Calculated properties

6-atom Rh cluster on a free-standing MoS2 monolayer with 1/16 of the top-layer S atoms removed, most stable configuration found, no reaction with the surface
functional: rev-vdW-DF2
remark: the same calculation in r2SCAN+rVV10 missed its lab check; each separated part has a vacancy of its own; rests on an intact structure that is metastable against reacting with the surface; the program warned about an electronic state
island binding energy per atom with respect to well-separated adatoms (> 0 if bound): -0.53 eV
detachment energy of one atom to an isolated adatom: -0.38 eV
E_4 + E_2 − E_N (adsorbed clusters, N the total number of atoms): -0.21 eV
E_3 + E_3 − E_N (adsorbed clusters, N the total number of atoms): -1.01 eV

Pd_3 on fully CH3-terminated Si(111) (one CH3 on each top Si atom), most stable configuration found, no reaction with the surface
functional: rev-vdW-DF2
remark: the same calculation in r2SCAN+rVV10 missed its lab check; may include a change of the surface itself; an atom lies within the surface; includes the cost of raising sunken adatoms to the surface; rests on an intact structure that is metastable against reacting with the surface
island binding energy per atom with respect to well-separated adatoms (> 0 if bound): -1.35 eV

Mo_3 cluster on fluorinated α-Al2O3(0001) (15.3 bridging F/nm²), most stable configuration found, no reaction with the surface
functional: rev-vdW-DF2
remark: the same calculation in r2SCAN+rVV10 missed its lab check; the flat form isn't level
island binding energy per atom with respect to well-separated adatoms (> 0 if bound): 2.33 eV
detachment energy of one atom to an isolated adatom: 2.57 eV
energy per metal atom referenced to the bulk phase of the metal: 4.29 eV
mean adsorption energy per atom relative to free atoms (positive = exothermic): 2.47 eV

Ni_3 on graphene, most stable configuration found, no reaction with the surface
functional: rev-vdW-DF2
remark: the same calculation in r2SCAN+rVV10 missed its lab check
island binding energy per atom with respect to well-separated adatoms (> 0 if bound): 0.89 eV
detachment energy of one atom to an isolated adatom: 1.79 eV
energy per metal atom referenced to the bulk phase of the metal: 2.43 eV

2-atom antimony cluster supported on bare β-Mo2N(001), most stable configuration found, no reaction with the surface
functional: RPBE
remark: the same calculation in r2SCAN+rVV10 missed its lab check
island binding energy per atom with respect to well-separated adatoms (> 0 if bound): -0.80 eV
detachment energy of one atom to an isolated adatom: -1.60 eV
mean adsorption energy per atom relative to free atoms (positive = exothermic): 3.03 eV

a 4-atom Ta cluster on bare TiN(111), ending in Ti, lowest form found, unreacted with the surface
functional: r²SCAN+rVV10
remark: this method missed its lab check; the program warned about an electronic state; the slab's magnetism may be an artefact
island binding energy per atom with respect to well-separated adatoms (> 0 if bound): 0.89 eV
detachment energy of one atom to an isolated adatom: 1.31 eV

Ag_6 on the α-cristobalite SiO2(101) surface, surface F concentration 4.9 nm⁻², most stable configuration found, no reaction with the surface
functional: DFT (PBEsol)
remark: the same calculation in r2SCAN+rVV10 missed its lab check; a cluster changed between flat and heaped in this method
island binding energy per atom with respect to well-separated adatoms (> 0 if bound): 1.62 eV
energy per metal atom referenced to the bulk phase of the metal: 1.42 eV
mean adsorption energy per atom relative to free atoms (positive = exothermic): 1.67 eV
E_4 + E_2 − E_N (adsorbed clusters, N the total number of atoms): 2.35 eV
E_3 + E_3 − E_N (adsorbed clusters, N the total number of atoms): 3.52 eV

5-atom Pt cluster on the bare AlN(10-10) surface, most stable configuration found, no reaction with the surface
functional: r²SCAN+rVV10
remark: this method missed its lab check; a larger cell may hold a lower, longer shape
island binding energy per atom with respect to well-separated adatoms (> 0 if bound): 0.82 eV
detachment energy of one atom to an isolated adatom: 1.38 eV
energy per metal atom referenced to the bulk phase of the metal: 1.05 eV
mean adsorption energy per atom relative to free atoms (positive = exothermic): 5.06 eV
E_3 + E_2 − E_N (adsorbed clusters, N the total number of atoms): 1.86 eV

indium cluster containing 5 atoms, supported on ruthenium(0001), most stable configuration found, no reaction with the surface
functional: DFT (PBEsol)
remark: the same calculation in r2SCAN+rVV10 missed its lab check; a larger cell may hold a lower, longer shape
island binding energy per atom with respect to well-separated adatoms (> 0 if bound): 0.13 eV
detachment energy of one atom to an isolated adatom: 0.19 eV
mean adsorption energy per atom relative to free atoms (positive = exothermic): 3.64 eV
E_3 + E_2 − E_N (adsorbed clusters, N the total number of atoms): 0.23 eV

a 4-atom W cluster on bare θ-TaN(0001), ending in Ta, lowest form found, unreacted with the surface
functional: RPBE
remark: the same calculation in r2SCAN+rVV10 missed its lab check
island binding energy per atom with respect to well-separated adatoms (> 0 if bound): 0.65 eV
detachment energy of one atom to an isolated adatom: 1.17 eV
energy per metal atom referenced to the bulk phase of the metal: 1.02 eV
mean adsorption energy per atom relative to free atoms (positive = exothermic): 6.64 eV
E_2 + E_2 − E_N (adsorbed clusters, N the total number of atoms): 0.93 eV

tantalum cluster containing 5 atoms, supported on tungsten(110), most stable configuration found, no reaction with the surface
functional: RPBE
remark: the same calculation in r2SCAN+rVV10 missed its lab check
island binding energy per atom with respect to well-separated adatoms (> 0 if bound): 0.46 eV
detachment energy of one atom to an isolated adatom: 0.45 eV
energy per metal atom referenced to the bulk phase of the metal: 0.32 eV
mean adsorption energy per atom relative to free atoms (positive = exothermic): 7.15 eV
E_3 + E_2 − E_N (adsorbed clusters, N the total number of atoms): 0.87 eV

m-HfO2(-111)-supported Ru_3 cluster (bare support), most stable configuration found, no reaction with the surface
functional: rev-vdW-DF2
remark: the same calculation in r2SCAN+rVV10 missed its lab check; rests on an intact structure that is metastable against reacting with the surface; the flat form isn't level
island binding energy per atom with respect to well-separated adatoms (> 0 if bound): 1.18 eV
detachment energy of one atom to an isolated adatom: 1.95 eV

bismuth cluster (n = 5) on a monolayer WSe2 support, most stable configuration found, no reaction with the surface
functional: DFT (PBEsol)
remark: the same calculation in r2SCAN+rVV10 missed its lab check
island binding energy per atom with respect to well-separated adatoms (> 0 if bound): 2.09 eV
detachment energy of one atom to an isolated adatom: 1.56 eV
mean adsorption energy per atom relative to free atoms (positive = exothermic): 2.35 eV
E_3 + E_2 − E_N (adsorbed clusters, N the total number of atoms): 2.48 eV